DFT results

Q: What does r²SCAN+rVV10 give for a gain peak (mostly the antisymmetric C-H stretch of CH3 bonded to C; the higher in wavenumber of 2 such) in the infrared difference spectrum (after less before, reacting groups only, field normal to the surface, 20 cm-1 line width) of the step Si-H* + Hf(MeCp)2Me(OMe) → Si-Hf(MeCp)2(OMe)* + CH4 on Si(100)-(2×1), with one H on each dimer atom (1.2 nm² cell) (remark: not checked against measurements; the product may have lower forms)?
A: The IR intensity gain per cell, expressed as a single line of equal peak height is 3.7 km/mol.